Calculated properties

When regular Si-Si bond + 2 H, near the SiO₂/Si₀.₇₅Ge₀.₂₅(001) interface (Si₀.₇₅Ge₀.₂₅ strained to Si) (1.6 Å from interface 1 on the Si₀.₇₅Ge₀.₂₅ side) is calculated with DFT-r2SCAN (remark: one site in one model; its depth differs with its charge; this method missed its lab check), the Si-H bond length (charge state 0) is 1.490 Å, the harmonic Si-H stretch wavenumber (charge state 0) is 2155 cm-1, the anharmonic Si-H stretch wavenumber (charge state 0) is 2077 cm-1, the harmonic Si-D stretch wavenumber (charge state 0) is 1551 cm-1 and the anharmonic Si-D stretch wavenumber (charge state 0) is 1510 cm-1.